Simulation summary

rev-vdW-DF2 with HSE06 band edges predicts that Bi on Al's site in InAl7N8 (Cm) (an ordered alloy, on the 2a site with 4 N neighbours at a mean 1.91 Å, with the pure elements as reservoirs) (remark: not checked against measurements) has a formation energy with Fermi level in mid gap of 6.58 eV and a most stable charge with Fermi level in mid gap of 0.00 e. HSE06 hybrid DFT predicts that zinc replacing silicon in α-quartz SiO2 (P3221) (charge-state-specific ground-state geometry) (remark: depends on the cell's size; it may have changed its form; not checked against measurements) has a change in formation energy at a hydrostatic volume change of +1.5% (charge 0) of -95 meV. rev-vdW-DF2 predicts that an ordered monolayer of the thiol C12H10S (R-SH → RS* + ½ H2, R = biphenyl-4-yl) on bare Ru(0001) substrate (Γ = 3.17 molecules nm⁻², 1/cell) has a mean number of bonds to the surface of 3 per molecule and a mean bond length from the molecule's S to the surface's Ru of 2.55 Å. r2SCAN+rVV10//rev-vdW-DF2 predicts that Al2(NiPr2)2H4 sublimation (crystalline molecular solid, C2/c symmetry, primitive-cell Z = 2) (remark: the same calculation in rev-vdW-DF2 missed its lab check on differences between like compounds) has a static sublimation energy (no vibrations) of 122.3 kJ/mol and a sublimation enthalpy at 298 K of 119.1 kJ/mol. PBEsol ΔSCF on r2SCAN+rVV10 geometries gives a surface Ti atom (bonded to H and 8 Si, and to Si of the adsorbate; level with the adsorbate-free surface's top heavy atom) beside intact adsorbed trisilylamine on clean (001)-oriented C54 TiSi2 surface (adsorbed at an areal density of 0.64/nm²) (remark: its lab check passed, but had no case like this; the thin slab distorts; the surface is metastable, as it has a lower form; at best metastable, as a reacted form is lower; a bond of the surface opens) a core-level Ti 2p3/2 binding-energy shift (relative to the substrate's own line) of 0.43 eV. binary-encounter-Bethe (BEB) theory on Hartree-Fock orbitals with an ωB97M-V threshold gives gaseous TaH2Cl2 (name: dichlorodihydridotantalum) (remark: not checked against measurements; Hartree-Fock's electronic state may differ from DFT's) a peak total electron-impact ionization cross section of 11.2 Å² and an electron energy at the peak of the ionization cross section of 70 eV. rev-vdW-DF2//r2SCAN+rVV10 predicts that the reaction MoOF4 → MoOF3* + F* on amorphous Ta2O5 with 4.7 OH/nm² (1.27 nm² periodic slab model) (remark: r2SCAN+rVV10 missed its lab check on barriers; includes a surface proton's move; one patch of a glass that a learned potential made; the slab has a lower form) has an activation barrier (from the adsorbed state) of 0.65 eV. HSE06 on r2SCAN geometries predicts that an O atom (bonded to 2 In and 1 Zn; 2.41 Å from the defect) at an O vacancy holding one H (charge -1; as H on metal; the missing O was bonded to 3 In; nearest metals In at 2.0 Å, In at 2.6 Å, In at 2.9 Å, Zn at 3.1 Å and In at 3.6 Å) in a-InGaZnO4 (low density, 4.75 g/cc) (remark: such values missed their lab check; a learned potential made the glass; metals trap two of the electrons, and in HSE06 such forms are almost never as stable as charge +1) has a quadrupole coupling C_Q of ¹⁷O of 6.16 MHz. DFT (PBEsol) gives non-polar orthorhombic HfO2 (space group Pbcn) co-doped with 3.12 cat.% Gd and 3.12 cat.% Ta (stress-free, Hf30GdTaO64 SQS supercell, one configuration) (remark: not checked against measurements) a shortest edge of the pseudocubic cell of 4.917 Å, a middle edge of the pseudocubic cell of 5.205 Å and a longest edge of the pseudocubic cell of 5.718 Å. rev-vdW-DF2 gives SF6 on clean Ir(111) (coverage 0.98 per nm², reacted: split into SF3 (on Ir) and 3 × F (on Ir), 3 S-F bonds opened) (remark: the same calculation in r2SCAN+rVV10 missed its lab check; other products may be lower) a reactive adsorption energy from the gas (negative if exothermic) of -1.70 eV. r2SCAN ΔSCF gives a Ga atom (with a share of the trapped electrons; neighbours O at 1.88, 1.95 and 1.98 Å; nearest metal In at 2.60 Å; 2.37 Å from the defect) at interstitial H (charge -1; as a hydroxyl; nearest metals Ga at 2.4 Å, In at 2.7 Å, In at 2.8 Å, In at 2.8 Å and In at 3.2 Å) in non-crystalline In-Ga oxide of metal composition In:Ga = 2:1 (remark: not checked against measurements; a learned potential made the glass; it may ionize in a larger cell; metals trap two of the electrons, and in HSE06 such forms are almost never as stable as charge +1; without the cell's charged background, about 0.2 eV higher per unit of positive charge) a core-level Ga 2p binding-energy shift (relative to its element's mean in the defect-free film) of -0.38 eV. ωB97M-V//ωB97X-D3(BJ) gives dissociative electron attachment to gas-phase LaCl2(SH) yielding LaCl(SH)⁻ + Cl (remark: not checked against measurements) a thermochemical threshold energy at 0 K of 4.14 eV. r2SCAN+rVV10 gives the reaction H* + H* → H2(g) (recombinative desorption) at two neighbouring top atoms (Al-H and Ga-H) on H-covered GaN(0001) (H on three top atoms in four, 1.05 nm² cell) (remark: not checked against measurements) a reaction energy (to the separated products) of 2.35 eV, a reaction energy (to the adsorbed products, before desorption) of 2.03 eV and a desorption energy of the gaseous product of 0.32 eV. B3LYP-D4/C-PCM predicts that the second transition state in the aqueous oxidation of the Ge-Sn bond of Ge(OH)3-SnH3 (a cluster model of GeSn) by H2O2 (3 further explicit waters, etchant at 1 mol/L, multistep oxidation; at this point: Sn-O forms, Ge-Sn breaks, O-O breaks and 2 H transfers) has a Ge-Sn distance (bond to the leaving group) of 2.771 Å and a magnitude of the imaginary frequency of 468 cm-1. PBE0-D3(BJ)//ωB97X-D3(BJ) gives the gas-phase dissociation ZnHEt → ZnEt + H (remark: not checked against measurements) a bond dissociation energy at 0 K of 3.15 eV. G0W0 from r2SCAN + r2SCAN relaxation energies predicts that phosphorus replacing aluminum in corundum (Al2O3) (remark: an unsure finite-size correction; the host's gap may be too narrow; not converged with the cell's size; not checked against measurements) has a transition level above valence band (-2/-4) of 8.11 eV.